Simulation summary

Task: estimate the LDA result for a nanosheet of S4SeTe3Zr4.
Answer: vacuum work function 5.09 eV

Task: estimate the rSCAN result for a nanosheet of C (in-plane strain: +1.5%, biaxial) (remark: doubtful).
Answer: vacuum work function 4.46 eV

Q: What does PBE give for a nanosheet of HfTe5 (in-plane strain: -1.5%, biaxial)?
A: The vacuum work function is 4.29 eV.

Task: estimate the PBE result for a nanosheet of CrNbS4 (cell parameters taken from CrNbSe4).
Answer: vacuum work function 5.91 eV

Task: estimate the r2SCAN+D3(BJ) result for a nanosheet of Ge2P2Te (in-plane strain: -1.2%, biaxial).
Answer: vacuum work function 5.03 eV

Q: What does PBEsol give for a nanosheet of NbScSe6 (remark: doubtful)?
A: The vacuum work function is 5.42 eV.

Task: estimate the r2SCAN result for a nanosheet of IPW (in-plane strain: +1.5%, biaxial) (remark: doubtful).
Answer: vacuum work function 3.22 eV

Task: estimate the LDA result for a sheet of HfSnSe4 (-2% uniaxial strain along a shortest lattice vector).
Answer: vacuum work function 5.99 eV

Task: estimate the PBEsol result for a nanosheet of Se4SnZr.
Answer: vacuum work function 5.73 eV

Q: What does HSE06 give for a nanosheet of Se4SnTi (remark: doubtful: this k-mesh is coarse for a metal)?
A: The vacuum work function is 5.92 eV.

Task: estimate the LDA result for a nanosheet of ReSSe (cell parameters taken from WSSe) (remark: doubtful).
Answer: vacuum work function 4.49 eV

Task: estimate the PBE+SOC result for a nanosheet of SSeTi (remark: doubtful).
Answer: vacuum work function 5.45 eV

Q: What does PBE give for a nanosheet of S2SeTeZr2 (remark: doubtful)?
A: The vacuum work function is 5.14 eV.

Q: What does PBE give for a nanosheet of HfSe8Sn2Zr (uniaxially strained in-plane by -1.2%, normal to a shortest lattice vector)?
A: The vacuum work function is 5.75 eV.

Task: estimate the PBE+SOC result for a nanosheet of ordered Zr0.5Ti0.5Se2 (in-plane strain: -0.8%, biaxial).
Answer: vacuum work function 5.33 eV

Q: What does PBE give for a nanosheet of SSeV (in-plane strain: +1%, biaxial)?
A: The vacuum work function is 5.25 eV.

Task: estimate the PBE+U result for a nanosheet of Fe2OTe (remark: doubtful: the cells may differ in a second way, such as a distortion that only some of them made, so their differences needn't come from the stated change).
Answer: vacuum work function 4.64 eV

Q: What does LDA give for a nanosheet of Ga2Se2Te (remark: doubtful)?
A: The vacuum work function is 5.33 eV.

Task: estimate the PBE result for a nanosheet of NbS2 (uniaxially strained in-plane by -3%, normal to a shortest lattice vector).
Answer: vacuum work function 6.05 eV

Task: estimate the PBE result for a sheet of VCrCl6.
Answer: vacuum work function 5.82 eV

Task: estimate the LDA result for a nanosheet of TaTe2.
Answer: vacuum work function 4.71 eV

Task: estimate the PBE result for a nanosheet of Cl2P2TiZr (in-plane strain: +1%, biaxial) (remark: doubtful).
Answer: vacuum work function 5.58 eV

Q: What does PBEsol give for a nanosheet of BiInSe3?
A: The vacuum work function is 5.84 eV.

Q: What does PBE give for a sheet of Nb3WS4Se4 (remark: doubtful)?
A: The vacuum work function is 5.50 eV.